First-principles data

Ba2As (I4/mmm), (100) surface, thickness t = 9.8 Å; PET-OMAD-S (machine-learned potential); surface energy σ 0.19 J/m²
TaIrGe (F-43m), (110) surface, thickness t = 12.6 Å; DFT (r2SCAN); surface energy σ 2.60 J/m²
BaIr2PdGa4 (R-3m), (11-20) surface, 8.5 Å film; SevenNet-l3i5 (machine-learned potential); surface energy σ 0.80 J/m²
ScWN3 (P21/m), (010) surface, 5.2 Å film; DFT-PBEsol; surface energy σ 1.60 J/m²